Computed values

With r2SCAN on a learned potential's paths, we obtain for migration of the O vacancy in SrCuO2 (Cmcm, #63) (ion charge: -2, path: the easiest) an activation energy for migration of 1.32 eV.
Calculations on the (100) surface of RbCuCl3 (rubidium copper trichloride) (C2/c, #15) (RbCl-terminated, with Cl beneath, from the bulk band edges) with r2SCAN yield an E_vac − E_CBM of 4.80 eV.
Calculations on the (11-1) Ba4ErRu3O12 surface (Cm, #8) (BaO3-terminated, with Ru beneath, from the bulk band edges) with r2SCAN (remark: 4f levels left out) yield an E_vac − E_CBM of 3.43 eV.
Calculations on a randomly substituted solid solution of Zn0.743Pb0.257Te (F-43m, #216) with HSE06 (remark: The cell didn't keep the structure that is given, since its atoms moved up to 1.6 Å from their sites and it was strained by 7%, so its values are those of a distorted form) yield a calculated electronic band gap of 1.56 eV.